Computed values

PdNi in R-3m, (11-20) surface, 6.7 Å film; PBE; work function: 4.53 eV
cubic CoFe in Pm-3m, (110) face, 9.9 Å thick film; LDA; work function: 4.90 eV
AgAl in R-3m, (11-20) surface, 5.9 Å film; optB88-vdW; work function: 4.21 eV
rhombohedral NiAl6 in R-3m, (11-20) face, 7.1 Å thick film; PBEsol; work function: 4.19 eV
delta-tungsten carbide, (11-20) face, 5.8 Å thick film; PBE; work function: 4.65 eV [observed: WC (P-6m2): work function 4.3 eV (approximate value)]
SrHg in Pm-3m, (110) surface, 8.5 Å film; RPBE; work function: 1.04 eV
CoCuAl2 in P4/mmm, (110) surface, 6.0 Å film; PW91; work function: 4.66 eV
orthorhombic TaW2Mo2 in Fmm2, (010) face, 6.8 Å thick film; PBE; work function: 4.77 eV